three-coordinated Si bonded to one Ge, one O and one Si near the interface of HfO2/SiO2 on Si0.75Ge0.25(001) biaxially strained to Si (0.6 Å into the Si0.75Ge0.25 from interface 1, the upper (001) face of Si0.75Ge0.25 against SiO2, total charge 0, reaction: Si-H + H2S → Si-SH + H2) was studied in r2SCAN+rVV10 (remark: one path at one site in one model; an end point may not be fully relaxed; the products have a lower arrangement; not checked against measurements), where its E_final − [E(isolated neutral passivated site) + E(H2S, gas)] equals -0.09 eV.